With r2SCAN+SOC, we obtain for a (100)-oriented surface of lanthanum gold zinc germanide LaAuZn2Ge in I4mm (8.5 Å thick layer) a D(E) averaged from about 0.2 eV below to about 0.2 eV above EF of 0.461 states/eV per atom.